Calculated properties

Compound; Case; Functional; Remark; Ionization energy [eV]
ClPW; nanosheet, +2% biaxial strain in its plane; DFT-PBEsol; doubtful; 6.3
ordered W0.5Mo0.5O3; nanosheet, -2% biaxial strain in its plane; DFT-HSE06; doubtful; 9.7
tin disulfide; nanosheet; HSEsol; -; 6.8
MoS3Se3W2; nanosheet, +3% biaxial strain in its plane; DFT-PBEsol; doubtful; 5.3
SbScSe2Te; nanosheet; DFT-r2SCAN; doubtful; 6.3
MoSTe; nanosheet, +1% uniaxial strain along a shortest lattice vector; PBEsol+D3(BJ); doubtful; 6.0
As3Ga3H2; nanosheet; DFT-PBEsol; doubtful; 3.7
Sb2SnTe4; nanosheet; DFT-PBEsol; -; 4.9
hafnium disulfide; nanosheet; DFT (LDA); -; 6.4
ordered Hf0.5Zr0.5PCl; nanosheet; HSE06@PBE; doubtful; 7.0
ordered Hf0.5Zr0.5SSe; nanosheet; DFT-r2SCAN; -; 6.2
HfPtSe4; sheet; DFT (LDA); -; 5.3